DFT results

crystal & space group & functional & result \\
\hline
Rb2AgNp3O12 & No. 166 & HSE & theoretical least direct gap 2.61 eV; theoretical band gap with spin-orbit coupling 2.10 eV; theoretical least direct gap with spin-orbit coupling 2.12 eV \\
Ca2Au5Ga3 & No. 115 & r²SCAN & volume 20.5 Å³/atom \\
HfMnGa2 & No. 62 & r²SCAN & nearest neighbours (Mn–Ga) 2.45 Å; nearest neighbours (Hf–Ga) 2.79 Å \\
TaFePt2 & P4/mmm & r²SCAN & interband ε2 (0.5 eV) 34; interband ε2 (0.75 eV) 42; interband ε2 (1 eV) 39; interband ε2 (1.25 eV) 40; interband ε2 (1.5 eV) 47; interband ε2 (2 eV) 27 \\
NbV2Pd9 & P4/mmm & r²SCAN & formation energy -0.32 eV/atom \\
RbCdB3O6 & No. 15 & r²SCAN & nearest neighbours (B–O) 1.32 Å; nearest neighbours (Cd–O) 2.17 Å; nearest neighbours (Rb–O) 2.89 Å \\
Ca2PdCu3Ge4 & No. 115 & r²SCAN & width of hyperbolic range 0.00 eV; mean interband ε2 from 800 to 2500 nm 33 \\
Ba3PuRe2N8 & No. 164 & HSE & theoretical least direct gap 2.08 eV \\
Sr3Ca3Pd4 & Amm2 & r²SCAN & interband ε2 (3 eV) 6.6; interband ε2 (5 eV) 3.3 \\
Cs2KScF6 & No. 225 & HSE & theoretical least direct gap 9.17 eV; theoretical band gap with spin-orbit coupling 9.15 eV \\
Cu3GaTe4 & No. 31 & r²SCAN+rVV10 & field gradient Vzz (Ga) -0.39 ×10²¹ V/m²; field gradient's asymmetry (Ga) 0.00; quadrupole coupling size (Ga) 1.61 MHz; highest NQR line (Ga) 0.807 MHz \\
TiRhIr4 & No. 65 & r²SCAN & theoretical band gap with spin-orbit coupling 0.00 eV \\
BaGa2Sb2O7 & R32 & r²SCAN & quadrupole coupling size (Ga) 5.00 MHz; highest NQR line (Ga) 2.50 MHz; field gradient Vzz (Sb) -34.1 ×10²¹ V/m²; field gradient's asymmetry (Sb) 0.00; quadrupole coupling size (Sb) 448 MHz; highest NQR line (Sb) 134 MHz \\
AgGa3Sn & No. 11 & r²SCAN & interband ε2 (3 eV) 10; interband ε2 (5 eV) 4.4 \\
filled skutterudite NpFe4P12 & - & r²SCAN & electron effective mass 5.90 m_e \\
C6H12Li2O12S2 & P-1 & r²SCAN + spin-orbit coupling & valence spin splitting 0.00 meV; valence spin splitting coefficient α 0.00 eV Å; conduction spin splitting 0.00 meV; conduction spin splitting coefficient α 0.00 eV Å \\